First-principles data

Compound	Functional	Remark	Electron barrier from the lower sheet into the upper [eV]
2D heterostructure GeI<sub>2</sub>/SnSe<sub>2</sub>	r2SCAN+rVV10 with HSE06 band edges	-	1.42
antimonene on WS2	r2SCAN+rVV10 with HSE06 band edges	-	0.373
GaSe on SbI3	r2SCAN+rVV10 with HSE06 band edges	-	0.673
2D heterostructure In2Se3-oct/GeS	r2SCAN+rVV10 with HSE06 band edges	unreliable, as it has next to no gap	-2.02
2D heterostructure ZrSeS/Mo<sub>0.75</sub>W<sub>0.25</sub>Se<sub>2</sub>	r2SCAN+rVV10 with HSE06 band edges	-	-1.06
2D heterostructure MgCl<sub>2</sub>/GeSe	r2SCAN+rVV10 with HSE06 band edges	-	1.39
2D heterostructure LaOI/In2Se3-tet	r2SCAN+rVV10 with HSE06 band edges	-	1.50
2D heterostructure ScOBr/arsenene	r2SCAN+rVV10 with HSE06 band edges	-	0.271
2D heterostructure WS<sub>2</sub>/WSi<sub>2</sub>N<sub>4</sub>	r2SCAN+rVV10 with HSE06 band edges	-	-0.849
2D heterostructure arsenene/Sb<sub>2</sub>Te<sub>3</sub>	r2SCAN+rVV10 with HSE06 band edges	-	0.936
2D heterostructure CdI<sub>2</sub>/PbI<sub>2</sub>	r2SCAN+rVV10 with HSE06 band edges	-	0.699
antimonene on BiClTe	r2SCAN+rVV10 with HSE06 band edges	-	0.999